Task: estimate the PBEsol result for CdPb₃SSe₃ (Cm, #8).
Answer: average volume per atom 26 Å3/atom

Task: estimate the PBEsol result for V₂CdSe₄ (C2/m, #12).
Answer: average volume per atom 19 Å3/atom